| Compound | Space group | System | Method | Remark | Result |
|---|---|---|---|---|---|
| molybdenum disilicide | I4/mmm, No. 139 | random substitution of silicon by phosphorus, 5.8 per 100 lattice sites, or 9% of the Si sites | r2SCAN on PBEsol geometries | - | g(E_F), electronic density of states per atom at the Fermi level 0.15 states/(eV atom) |
| dimolybdenum nitride | I4_1/amd, No. 141 | random substitution of molybdenum by silicon, 6.2 per 100 lattice sites, or 9% of the Mo sites | LDA on PBEsol geometries | the perfect host distorts too; even the perfect host changes shape in PBEsol, so it may not keep this structure; a cell changed shape, which a film might not allow | g(E_F), electronic density of states per atom at the Fermi level 0.53 states/(eV atom) |
| ruthenium aluminide | Pm-3m, No. 221 | unsupported 3.13-nm-thick nanosheet with (100) faces, made, 21 atomic layers, both faces Al-terminated | DFT-r2SCAN | - | g(E_F), electronic density of states per atom at the Fermi level 0.663 states/(eV atom) |
| niobium metal | Im-3m, No. 229 | unsupported Ø 0.75 nm nanowire with [111] axial orientation, made, 7 atoms per repeat | PBEsol on rescaled r2SCAN geometries | - | g(E_F), electronic density of states per atom at the Fermi level 1.33 states/(eV atom) |
| iridium | Fm-3m, No. 225 | randomly located carbon interstitial defects (C_i), 2.9 per 100 lattice sites | DFT-PBEsol | - | g(E_F), electronic density of states per atom at the Fermi level 0.91 states/(eV atom) |
| hafnium mononitride | Fm-3m, No. 225 | random substitution of nitrogen by chlorine, 12.0 per 100 lattice sites, or 24% of the N sites | LDA on PBEsol geometries | the lattice partly rebuilt itself on relaxing; a cell changed shape, which a film might not allow; not fully relaxed | g(E_F), electronic density of states per atom at the Fermi level 0.37 states/(eV atom) |
| NbSi2 | P6222 | randomly placed Nb atoms on Si sites, 5.8 per 100 lattice sites, or 9% of the Si sites | LDA on PBEsol geometries | - | g(E_F), electronic density of states per atom at the Fermi level 0.41 states/(eV atom) |
| MoP | P-6m2 | free-standing 1.56 nm diameter [0001] nanowire, 42 atoms per repeat, as Mo21P21 | DFT-r2SCAN | magnetic here, unlike the bulk, perhaps spuriously; functionals differ widely on its moments; its moments gain little, and may vanish with more k-points | g(E_F), electronic density of states per atom at the Fermi level 0.485 states/(eV atom) |
| amorphous phase of Rh65N35 | - | melt-quenched | DFT-PBEsol | some light atoms bonded to each other; partly a metal with trapped N2 molecules; not fully relaxed; a learned potential made the glass | electronic DOS N(ε_F) per atom 0.77 states/(eV atom) |
| CuAl2 | I4/mcm | free-standing 0.57 nm thick (110) film, 5 atomic layers, both faces Al-terminated and cut 1.35 Å above the next Al layer, with 4.9 O atoms/nm² adsorbed in an ordered layer on the top face | DFT-r2SCAN | - | density of states at the Fermi energy per conductor atom 0.215 states/(eV atom) |
| tantalum mononitride | P-6m2, No. 187 | random substitution of tantalum by silicon, 11.8 per 100 lattice sites, or 24% of the Ta sites | DFT-PBEsol | many defects may have changed form on relaxing | g(E_F), electronic density of states per atom at the Fermi level 0.19 states/(eV atom) |
| palladium silicide | P-62m, No. 189 | unsupported Ø 0.47 nm nanowire with [2-1-10] axial orientation, made, 8 atoms per repeat, as Pd5Si3 | PBEsol + non-self-consistent spin-orbit coupling on rescaled r2SCAN geometries | partly reconstructed from the ideal cut; functionals differ widely on its moments | g(E_F), electronic density of states per atom at the Fermi level 0.817 states/(eV atom) |
| platinum | Fm-3m, No. 225 | unsupported 0.45-nm-thick nanosheet with (111) faces, made, 2 atomic layers | RPBE on rescaled PBEsol geometries | - | g(E_F), electronic density of states per atom at the Fermi level 2.62 states/(eV atom) |
| ditantalum silicide | I4/mcm, No. 140 | random substitution of silicon by tantalum, 6.2 per 100 lattice sites, or 19% of the Si sites | LDA on PBEsol geometries | many defects may have changed form on relaxing | g(E_F), electronic density of states per atom at the Fermi level 0.69 states/(eV atom) |
| titanium disilicide | Fddd, No. 70 | unsupported Ø 0.95 nm nanowire with [010] axial orientation, made, with a the shortest axis and c the longest, 42 atoms per repeat, as Ti14Si28 | DFT-r2SCAN | partly reconstructed from the ideal cut | g(E_F), electronic density of states per atom at the Fermi level 0.500 states/(eV atom) |
| hafnium disilicide | Cmcm, No. 63 | random substitution of hafnium by silicon, 5.9 per 100 lattice sites, or 18% of the Hf sites | r2SCAN on PBEsol geometries | many defects may have changed form on relaxing | g(E_F), electronic density of states per atom at the Fermi level 0.21 states/(eV atom) |